Computed values

Q: What does WC give for Cd3Se2Te (Immm, no. 71)?
A: The heat of formation is -0.43 eV per atom.

Q: What does GGA-PBEsol give for AlGaN2 (Cm, no. 8) (uniaxial strain ∥ [010]: +0.5%)?
A: The unit-cell edge length a is 16.32 Å, the lattice parameter b is 3.162 Å, the c-axis lattice parameter is 5.089 Å, the density is 4.733 g/cc, the mean NN distance is 1.905 Å and the minimum first-shell coordination distance d_min of Ga is 1.936 Å.

Q: What does HSE06@PBE give for GeSi2O6 (C222)?
A: The calculated lowest direct band-gap energy E_dir is 6.454 eV.

Task: estimate the mBJ result for ZnMg6O7 (R-3m, no. 166).
Answer: calculated band gap Eg 5.39 eV